When Cs3WAsSe3 in Pnma is calculated with r²SCAN, the ΔH$_f$ is -0.99 eV per atom. We ran r²SCAN on lithium barium indium telluride (LiBa$_2$InTe$_3$) in Cmce and found that its ΔH$_f$ is -1.43 eV per atom. We ran r²SCAN on the Zr-W-Re compound Zr$_2$WRe$_3$ in R$\bar{3}$m and found that its ΔH$_f$ is -0.34 eV per atom. We ran r²SCAN on the Ta-W-Mo compound TaW$_2$Mo in P1 and found that its ΔH$_f$ is -0.12 eV per atom. We ran r²SCAN+rVV10 on samarium copper antimonide (Sm$_3$Cu$_3$Sb$_4$) in I$\bar{4}$3d and found that its ΔH$_f$ is -0.90 eV per atom. When strontium magnesium hafnium oxide (SrMgHf$_2$O$_6$) in P4$_2$/nmc is calculated with r²SCAN, the ΔH$_f$ is -3.50 eV per atom. We ran r²SCAN+rVV10 on CaP2O6N2H6 in P21/c and found that its ΔH$_f$ is -1.68 eV per atom. We ran r²SCAN on thorium tantalum oxide (Th$_2$Ta$_2$O$_9$) in C222$_1$ and found that its ΔH$_f$ is -3.59 eV per atom.